{"formula": "ordered Hf0.75Ti0.25P", "sg": "P-6m2", "case": "ordered P-6m2 structure with 0% unlike-atom pairs", "xc": "r²SCAN", "density of states within about 0.4 eV of the Fermi energy [states/eV per atom]": 0.309, "E − E(P3m1 ordering) [meV per atom]": 1.955}